Computed values

PBE run on TiVGeSi3 (C2), +1.6% uniaxial deformation along [001] finished: distance from Ti to its farthest first-shell neighbor = 2.803 Å, strain averaged over the two transverse directions = -0.320 %
r2SCAN run on Ti3Sn (Cmcm), +2% uniaxial deformation along [010] finished: distance from Ti to its farthest first-shell neighbor = 3.120 Å, strain averaged over the two transverse directions = -0.575 %
r2SCAN run on ordered Zr0.25Ti0.75N (Cmmm), +0.8% biaxial strain parallel to (001) finished: distance from Ti to its farthest first-shell neighbor = 2.186 Å, perpendicular strain ε_⊥ along the (001) normal = -0.506 %
PBE run on NbTiSiGe (Pmmm) finished: distance from Ti to its farthest first-shell neighbor = 2.993 Å
PBEsol run on ZrTaTi2Si4 (Cmmm), -1% uniaxial strain along [100] finished: distance from Ti to its farthest first-shell neighbor = 2.925 Å, strain averaged over the two transverse directions = 0.314 %
PBE run on Ti3VO8 (Cm), +0.5% biaxial strain parallel to (001) finished: distance from Ti to its farthest first-shell neighbor = 2.144 Å, perpendicular strain ε_⊥ along the (001) normal = -0.433 %
PBEsol run on CrTiCN (Cm), -2.4% biaxial strain in the (001) plane finished: distance from Ti to its farthest first-shell neighbor = 2.088 Å, perpendicular strain ε_⊥ along the (001) normal = 1.495 %
PBE run on TiSi (Cmmm) finished: distance from Ti to its farthest first-shell neighbor = 2.829 Å
PBE run on TiTa (Cmmm), +0.5% biaxial strain parallel to (010) finished: distance from Ti to its farthest first-shell neighbor = 2.855 Å, perpendicular strain ε_⊥ along the (010) normal = -0.548 %
r2SCAN run on ordered Hf0.25Zr0.25Ti0.5Se2 (C222), -0.75% biaxial strain parallel to (010) finished: distance from Ti to its farthest first-shell neighbor = 2.591 Å, perpendicular strain ε_⊥ along the (010) normal = 0.720 %
r2SCAN run on orthorhombic calcium titanium trioxide finished: distance from Ti to its farthest first-shell neighbor = 1.966 Å
PBE run on Hf3ZrTi2N6 (Pm), -0.75% biaxial strain parallel to (001) finished: distance from Ti to its farthest first-shell neighbor = 2.244 Å, perpendicular strain ε_⊥ along the (001) normal = 0.595 %
PBE run on TiMoH (Cm), -2.4% biaxial strain parallel to (100) finished: distance from Ti to its farthest first-shell neighbor = 1.891 Å, perpendicular strain ε_⊥ along the (100) normal = 1.760 %
PBE run on TiMo (Cmmm) finished: distance from Ti to its farthest first-shell neighbor = 3.175 Å
r2SCAN run on Ba2TiSnO6 (Pmm2), -0.8% uniaxial strain along [001] finished: distance from Ti to its farthest first-shell neighbor = 2.042 Å, strain averaged over the two transverse directions = 0.180 %
PBEsol run on TiTa2Nb2N5 (C2/m), +2% biaxial strain in the (010) plane finished: distance from Ti to its farthest first-shell neighbor = 2.277 Å, perpendicular strain ε_⊥ along the (010) normal = -0.829 %
PBEsol run on TiSi2O6 (C222), +0.75% biaxial strain in the (001) plane finished: distance from Ti to its farthest first-shell neighbor = 1.803 Å, perpendicular strain ε_⊥ along the (001) normal = -0.921 %
PBE run on ordered Zr0.5Ti0.5Si2 (F222), +2.4% uniaxial deformation along [100] finished: distance from Ti to its farthest first-shell neighbor = 3.304 Å, strain averaged over the two transverse directions = -0.346 %
PBEsol run on γ-TiCu (P4/nmm), -1% biaxial strain parallel to (100) (remark: doubtful) finished: distance from Ti to its farthest first-shell neighbor = 3.121 Å
PBE run on ordered Zr0.5Ti0.5O2 (Cmmm), -1.6% biaxial strain parallel to (100) finished: distance from Ti to its farthest first-shell neighbor = 1.983 Å, perpendicular strain ε_⊥ along the (100) normal = 0.745 %
PBE run on Hf3Zr2TiN6 (Cm), -0.5% uniaxial deformation along [100] finished: distance from Ti to its farthest first-shell neighbor = 2.279 Å, strain averaged over the two transverse directions = 0.104 %
PBEsol run on SrPbHfTiO6 (Pmmm), -1.5% biaxial strain parallel to (001) finished: distance from Ti to its farthest first-shell neighbor = 1.985 Å, perpendicular strain ε_⊥ along the (001) normal = 1.118 %
PBEsol run on ordered Zr0.25Ti0.75O2 (Cm), +2% biaxial strain parallel to (010) finished: distance from Ti to its farthest first-shell neighbor = 2.154 Å, perpendicular strain ε_⊥ along the (010) normal = -1.633 %
PBEsol run on Ti4Nb4C5 (Cm), +3.6% biaxial strain parallel to (001) finished: distance from Ti to its farthest first-shell neighbor = 2.217 Å, perpendicular strain ε_⊥ along the (001) normal = -2.643 %
PBE run on TiPtSi2 (Pmn21), +0.75% biaxial strain in the (001) plane finished: distance from Ti to its farthest first-shell neighbor = 2.756 Å, perpendicular strain ε_⊥ along the (001) normal = -0.676 %
r2SCAN run on ordered Hf0.25Zr0.5Ti0.25O2 (Cm), -2.4% uniaxial deformation along [100] finished: distance from Ti to its farthest first-shell neighbor = 2.027 Å, strain averaged over the two transverse directions = 0.827 %
PBEsol run on ordered WTiSi1.5Ge0.5 (Pmm2), -1% biaxial strain parallel to (010) finished: distance from Ti to its farthest first-shell neighbor = 3.011 Å, perpendicular strain ε_⊥ along the (010) normal = 0.783 %
PBE run on titanium(IV) oxide-B, +1% uniaxial deformation along [010] finished: distance from Ti to its farthest first-shell neighbor = 2.154 Å, strain averaged over the two transverse directions = -0.306 %
PBE+D3(BJ) run on TiSnTe4 (P2/m), +1% uniaxial deformation along [010] finished: distance from Ti to its farthest first-shell neighbor = 2.775 Å, strain averaged over the two transverse directions = -0.259 %
r2SCAN run on Ti3PtSi4 (Pm), -4.5% uniaxial deformation along [001] finished: distance from Ti to its farthest first-shell neighbor = 2.722 Å, strain averaged over the two transverse directions = 1.513 %
PBE run on Ti2SiGe (C2/m), -1.2% biaxial strain in the (001) plane finished: distance from Ti to its farthest first-shell neighbor = 3.099 Å, perpendicular strain ε_⊥ along the (001) normal = 1.057 %
PBEsol run on ordered Hf0.5Ti0.5Ge (Pmma), -3.6% uniaxial deformation along [001] finished: distance from Ti to its farthest first-shell neighbor = 2.990 Å, strain averaged over the two transverse directions = 0.998 %